Within PBEsol, a Sn_Sb center in rhombohedral strontium calcium antimonide (SrCa8Sb6) (R-3, rhombohedral) (1 out of 12) is found to have a substitution energy of 1.4 eV.

monoclinic niobium tin sulfide (NbSnS4) (C2/m, monoclinic) was studied in r2SCAN, where its density of states within about 0.2 eV of the Fermi level equals 0.420 states/eV per atom.

Within r2SCAN, orthorhombic calcium cobalt copper oxide (Ca2Co2CuO5) (Amm2, orthorhombic) is found to have a density of 4.817 g/cm³, a mean distance to the nearest neighbour of 2.014 Å, a lattice constant a of 3.204 Å, a lattice constant b of 3.824 Å, a lattice constant c of 19.22 Å and a mean distance from Cu to its 4 nearest neighbours of 1.920 Å.

Within r2SCAN, a Tl_Cd center in Sr2PbO4-type cadmium stannate (1 out of 8) is found to have a substitution energy of 1.8 eV.

Within r²SCAN+D3(BJ), monoclinic In4Sb2Te9 (C2/m, monoclinic) is found to have a density of 6.407 g/cm³, a mean distance to the nearest neighbour of 2.932 Å, a lattice constant a of 7.337 Å, a lattice constant b of 12.71 Å, a lattice constant c of 10.29 Å and a β of the conventional cell of 90.11 °.

A P_Cd center in cinnabar-type cadmium telluride (1 out of 12) was studied in TM (remark: doubtful: the moment doesn't fit the electron count, so bands are partly filled on this k-mesh), where its calculated gap between filled and empty levels equals 0.000 eV.

The (10-10) surface of ZrAu2Al (P63/mmc) (3.8 Å film) was studied in MS-B86bl, where its work function equals 3.9 eV.

The (010) facet of orthorhombic Ta2NbW3 intermetallic (Cmmm, orthorhombic) (6.8 Å thick layer) was studied in r2SCAN, where its surface energy equals 3.1 J/m2.

Experimentally, RuB (P-6m2) has a = 2.852, c = 2.855 Å (WC type). RuB (P-6m2) was studied in r2SCAN, where its lattice constant a equals 2.861 Å and its lattice constant c equals 2.846 Å.

A La_Sc^× center (next to 12 Al and 4 Sc) in monoclinic LaSc3Al8 intermetallic (Cm, monoclinic) (36 atoms per supercell, pure elements as reference) was studied in PET-MAD-S 1.6 (machine-learned potential), where its formation energy equals 0.3 eV.

Within PBEsol, a Pt_Co center in cubic TiCoNiZn intermetallic (F-43m, cubic) (1 out of 8) is found to have a lattice constant a of 5.790 Å, a mean distance from the doped site to its 8 nearest neighbours of 2.578 Å and a change in volume per atom of 1.744 %.

Within HSE06, the (11-20) facet of rhombohedral tantalum ruthenium cobalt silicide (Ta2RuCoSi2) (R-3m, rhombohedral) (5.9 Å thick layer) is found to have a calculated band gap of 0.0 eV.

Within AM05, a neutral In vacancy in InGeI3 (Cmcm) (30-atom cell, from the pure elements) (remark: doubtful: it includes the strain energy of another functional's geometry) is found to have a formation energy of 1.1 eV.

A sheet of Bi5SbS4Te5 (Cm) (2 layers) was studied in r²SCAN+D3(BJ) (remark: doubtful), where its electron affinity equals 4.6 eV.

orthorhombic Pt5In intermetallic (Cmmm, orthorhombic) was studied in PBEsol, where its density of states within about 0.2 eV of the Fermi level equals 0.928 states/eV per atom.

A V_O^× center (site 4 of 5) in triclinic Cs2Al2P2O9 (P-1, triclinic) (45 atoms/cell) was studied in r2SCAN, where its mean outward shift of the defect site's first shell of neighbours equals -0.160 Å and its largest shift of a host atom equals 0.168 Å.

an orthorhombic germanium disulfide(010) slab (Fdd2, orthorhombic) (20.7 Å thick layer) was studied in optB88-vdW, where its electron affinity equals 4.8 eV.

A Sn_Al center in tetragonal indium gallium aluminum nitride (InGaAl2N4) (I-42m, tetragonal) (1 out of 8) was studied in PBEsol, where its calculated widest gap near the Fermi level equals 1.464 eV and its calculated gap between filled and empty levels equals 0.000 eV.

orthorhombic VCr3Rh20 intermetallic (Fmm2, orthorhombic) was studied in SevenNet-0 (machine-learned potential), where its transverse speed of sound in a polycrystal equals 2.140 km/s and its elastic Debye temperature equals 299.3 K.

Within TM, tetragonal nickel tin selenide (Ni5SnSe2) (I4/mmm, tetragonal) is found to have a density of states within about 0.2 eV of the Fermi level of 0.606 states/eV per atom.

The (110) surface of Rb3RhH6 (Fm-3m) (12.2 Å film) was studied in PBEsol, where its ionization potential equals 3.6 eV.

Within PBEsol, orthorhombic Ti3Rh2Cu2Al intermetallic (Pmm2, orthorhombic) is found to have a density of states within about 0.4 eV of the Fermi level of 0.891 states/eV per atom.

A Sc_Hf center in orthorhombic hafnium pentatelluride (Cmcm, orthorhombic) (1 out of 6) was studied in rev-vdW-DF2 (remark: doubtful), where its substitution energy equals -0.4 eV.

cubic ScCoGa3 intermetallic (Pm-3m, cubic) was studied in PBEsol, where its density of states within about 0.4 eV of the Fermi level equals 0.474 states/eV per atom.